Computed values

Task: estimate the r²SCAN result for a neutral B interstitial (B_{i}) in CaFe4Al8 [#12] (26-atom cell).
Answer: density of states within about 0.4 eV of the Fermi level 0.422 states/eV per atom, spin polarisation near the Fermi level -34.55 %, net spin moment of the cell 13.37 μB and largest spin moment on one atom 1.927 μB

Q: What does optPBE-vdW give for Mg2BeRh5B2 [#127]?
A: The density of states within about 0.4 eV of the Fermi level is 0.358 states/eV per atom.

Q: What does HISS give for a neutral Ti vacancy defect (Vac_{Ti}) (14-fold site) in Ti4ZnN2 [#63] (42-atom cell)?
A: The density of states within about 0.4 eV of the Fermi level is 0.342 states/eV per atom.

Task: estimate the optPBE-vdW result for A15 Nb3Pb.
Answer: density of states within about 0.4 eV of the Fermi level 1.190 states/eV per atom

Q: What does GGA-PBEsol give for Sc3Cu2Ga9 [Immm]?
A: The density of states within about 0.4 eV of the Fermi level is 0.339 states/eV per atom, the shear modulus (Hill average) is 49.01 GPa, the Young's modulus (Hill average) is 125.2 GPa and the Poisson's ratio (Hill average) is 0.278.

Task: estimate the optPBE-vdW result for a Zn substitutional on Al (Zn_{Al}) (site 3 of 3) in Y2RhAl8 [#123] (3.12% Zn).
Answer: density of states within about 0.4 eV of the Fermi level 0.300 states/eV per atom

Task: estimate the GGA-PBEsol result for a neutral Li-on-Pb antisite in beta-LiPb [Pm-3m] (32-atom cell).
Answer: density of states within about 0.4 eV of the Fermi level 0.349 states/eV per atom

Q: What does HSE give for a neutral Y vacancy defect (Vac_{Y}) in La2YGaN [#123] (30-atom cell)?
A: The density of states within about 0.4 eV of the Fermi level is 0.359 states/eV per atom.

Task: estimate the r2SCAN+rVV10 result for NbIrNiZn [#119] (remark: doubtful: the average over energy may be far from the value at the Fermi level itself, and can even change the other way).
Answer: density of states within about 0.4 eV of the Fermi level 0.538 states/eV per atom

Task: estimate the HSE12s result for La8Rh5Ag [#82].
Answer: density of states within about 0.4 eV of the Fermi level 0.505 states/eV per atom

Task: estimate the GGA-PBEsol result for a Ti substitutional on Cu (Ti_{Cu}) in triclinic CuWO4 (1 in 4) (remark: not the ground state).
Answer: density of states within about 0.4 eV of the Fermi level 0.303 states/eV per atom, spin polarisation near the Fermi level -50.38 %, net spin moment of the cell 1 μB and largest spin moment on one atom 0.301 μB

Q: What does GGA-PBEsol give for a neutral Zn vacancy defect (Vac_{Zn}) (next to 6 Ag, 2 Al and 4 Zn) in Ag3Zn4Al2 [#12] (36-atom cell)?
A: The density of states within about 0.4 eV of the Fermi level is 0.308 states/eV per atom.

Q: What does DFT-LDA give for Nb8RuAl3C4 [#44]?
A: The density of states within about 0.4 eV of the Fermi level is 0.425 states/eV per atom.

Task: estimate the HSE result for a neutral Sr vacancy defect (Vac_{Sr}) in SrNiGe2 [#166] (32-atom cell).
Answer: density of states within about 0.4 eV of the Fermi level 0.264 states/eV per atom

Q: What does HSE give for a neutral Se vacancy defect (Vac_{Se}) in a sheet of Nb2CSSe (35-atom cell)?
A: The density of states within about 0.4 eV of the Fermi level is 0.235 states/eV per atom.

Q: What does HSE give for a neutral H interstitial (H_{i}) in MoPd4 [#87] (30-atom cell)?
A: The density of states within about 0.4 eV of the Fermi level is 0.545 states/eV per atom.

Q: What does r²SCAN give for a neutral Ca vacancy defect (Vac_{Ca}) in CaRh3GaGe [#187] (36-atom cell)?
A: The density of states within about 0.4 eV of the Fermi level is 0.487 states/eV per atom.

Task: estimate the DFT-LDA result for Ca substituting for Co in Co [Fm-3m] (1 in 27).
Answer: density of states within about 0.4 eV of the Fermi level 1.220 states/eV per atom, spin polarisation near the Fermi level -48.05 % and largest spin moment on one atom 1.583 μB

Task: estimate the SCAN result for YbPd2 [#227].
Answer: density of states within about 0.4 eV of the Fermi level 0.497 states/eV per atom

Task: estimate the TASK result for a W substitutional on Al (W_{Al}) in Nb2AlC MAX phase (1 in 8).
Answer: density of states within about 0.4 eV of the Fermi level 0.370 states/eV per atom

Task: estimate the DFT-LDA result for Ru12Al2Ga [#87].
Answer: density of states within about 0.4 eV of the Fermi level 1.180 states/eV per atom

Q: What does rev-vdW-DF2 give for Mg7In2Ga2 [#12]?
A: The density of states within about 0.4 eV of the Fermi level is 0.359 states/eV per atom.

Task: estimate the BEEF-vdW result for a neutral Cu-on-Ta antisite defect (Cu_{Ta}) (8-fold site) in Ta3Ru4Cu [#47] (32-atom cell).
Answer: density of states within about 0.4 eV of the Fermi level 0.507 states/eV per atom

Q: What does r²SCAN give for Li2HgHF6 [C2/m]?
A: The density of states within about 0.4 eV of the Fermi level is 0.227 states/eV per atom.